crystal & system & functional & remark & surface energy (mean of both faces) [J/m²] & energy relative to the bulk monoclinic (P21/c) phase [meV per cation] & energy change from the bare film (per pair of charges put on the faces, negative if favorable) [eV] & energy above the lowest structure found for this film [meV per cation] & vacuum level at the polarization's positive face minus that at its negative face [eV] & change in ionisation energy from the bare film (from the bulk band edge, mean of both faces) [eV] \\
\hline
a free-standing (101) film of 4 cation layers cut from polar orthorhombic (Pca21) Hf0.5Zr0.5O2 & polar axis c, Hf and Zr in alternate planes, 1×2 cell, with 1 × (O²⁻ added on the positive face and O²⁻ taken off on the negative face) per 74 Å² cell & r2SCAN+rVV10 & not checked against measurements; it may have no barrier to the lower form; only metastable & 2.04 & 1209.7 & -0.313 & 27 & 0.17 & 0.24 \\